PBEsol predicts that LaY₂In₃(110) surface in P4/mmm (5.3-Å-thick slab) has a work function of 3.3 eV.
r2SCAN predicts that Co₃Ga₂Al₂(0001) surface in R3̄m (6.4-Å-thick slab) has a work function of 4.8 eV.
PBEsol+D3(BJ) gives the (100) surface of PbO2 in Pnma (8.1 Å film) a work function of 6.9 eV.
HSE06 predicts that Co₃CuAl₄(110) surface in P4/mmm (8.0-Å-thick slab) has a work function of 4.7 eV.
HSE06 predicts that HfAuZn₄(112̄0) surface in P6/mmm (8.6-Å-thick slab) has a work function of 4.2 eV.
HSE12s gives V₅W₄Cr(110) surface in P4/mmm (6.4-Å-thick slab) a work function of 5.0 eV.
r2SCAN+rVV10 gives the (10-10) surface of Y3NiIn2Ga3 in P-62m (18.4 Å film) a work function of 3.7 eV.
r2SCAN+rVV10 gives CoPdSi(100) surface in P4/nmm (7.0-Å-thick slab) a work function of 4.8 eV.
OFR2 predicts that Mg₄GaSn(101) surface in P4/mmm (15.2-Å-thick slab) has a work function of 3.7 eV.
HSE12s predicts that the (100) surface of CaY3Zr2N6 in C2/m (7.1 Å film) has a work function of 2.0 eV.
HSE06 gives the (11-20) surface of Zr2TaC2N in P3m1 (8.1 Å film) a work function of 3.0 eV.
r2SCAN gives the (100) surface of MnFeSi2 in P21 (8.9 Å film) (remark: doubtful) a work function of 4.3 eV.
HSE06 gives Ni₂Se₃(101̄1) surface in R3̄c (10.0-Å-thick slab) a work function of 5.5 eV.
HSE06 gives Y₆MnSn₂(101̄0) surface in P6̄2m (14.0-Å-thick slab) a work function of 3.1 eV.
PBEsol predicts that a (100) film of ScZr2Co (about 9 Å thick (on the ordered crystal's own axes), with Ir for the outermost Co) has a work function of 3.7 eV.
PBEsol predicts that La₈PtAu₂(110) surface in C2/m (15.0-Å-thick slab) has a work function of 2.9 eV.